DFT results

hexagonal FrScTe2 (P6_3/mmc) / DD-PBE0 / calculated band gap 1.66 eV
Cd4Hg3S6Se (R3m), at 1 GPa / vdW-DF3-opt1 / calculated band gap 0.00 eV
Ba2CoIr3As4 (C222) / HSE06 / calculated band gap 0.00 eV
rhombohedral InGa3P3Sb (R3m), under biaxial strain of +1% in the (0001) plane / r²SCAN / calculated band gap 0.00 eV
monoclinic Rb2BiSbO4 (C2) / HSE06 / calculated band gap 3.01 eV
rhombohedral NaMgZnBO3Br2 (R3) / r²SCAN / calculated band gap 4.54 eV
CsNaPdH2 (I4mm), -1.5% biaxial strain in the (001) plane / HSE12s / calculated band gap 0.74 eV
monoclinic CoAuBi3 (P2_1/m), under biaxial strain of +2% in the (001) plane / HSE06 / calculated band gap 0.00 eV
rhombohedral SrBi2Ga2O7 (R32) / DD-r²SCANH / calculated band gap 5.64 eV
monoclinic LuO2 (C2/m) / CAM-B3LYP / calculated band gap 9.12 eV
rhombohedral Rh4As4SeS3 (R3) / GW (G0W0@r²SCAN) / calculated band gap 1.87 eV
orthorhombic CsKCaBrI3 (Imm2) / HISS / calculated band gap 5.13 eV
tetragonal Pd4Zn2CdSn (P4/mmm) / HSE06 / calculated band gap 0.00 eV
NaTe (P63/mmc) / HSE06 / calculated band gap 0.00 eV
trigonal LiInGeF6 (P312) / r²SCAN / calculated band gap 4.05 eV
monoclinic Ba4SrAu2S7O (Cm), under biaxial strain of +3% in the (100) plane / r²SCAN+SOC / calculated band gap 0.61 eV